DFT results

Q: What does RPBE give for MnRh₂ZnSb (001) (P4/nmm, tetragonal) (remark: on (001), with the saddle 0.81 eV below the gas)?
A: The dissociative adsorption barrier of gas-phase O₂ (RPBE) is 0.00 eV.

Q: What does RPBE give for Pd₅AgAu₃In (001) (C2/m, monoclinic) (remark: on the Pd3Au side of (001), nearest to Pd)?
A: The dissociative adsorption barrier of gas-phase O₂ (RPBE) is 0.86 eV, the RPBE activation energy for O₂* dissociation is 1.04 eV, the RPBE transition-state energy for O₂ dissociation is 0.86 eV and the DFT-RPBE energy of side-by-side O₂ dissociation products is -0.33 eV.